DFT results

Within r2SCAN+rVV10, barium cobalt antimonide (BaCoSb2) (Cmcm) is found to have an energy of formation of -0.58 eV/atom.
Within r2SCAN+U, calcium cerium molybdenum oxide (Ca2CeMoO6) (P21/c) is found to have an energy of formation of -3.04 eV/atom.
Rb2H4TeO6 (C2/c) was studied in r2SCAN+rVV10, where its energy of formation equals -1.38 eV/atom.
MgZnS2 (Cm) was studied in DFT (r2SCAN), where its energy of formation equals -1.30 eV/atom.
YCo2AsN (Cmcm) was studied in DFT (r2SCAN), where its energy of formation equals -0.78 eV/atom.
Within r2SCAN+rVV10, C7H10AgClN2O4 (P-1) is found to have an energy of formation of -0.13 eV/atom.
Ta2Ru3 intermetallic (I4/mmm) was studied in DFT (r2SCAN), where its energy of formation equals -0.30 eV/atom.
Mn2P3O10 (P-1) was studied in r2SCAN+U, where its energy of formation equals -2.35 eV/atom.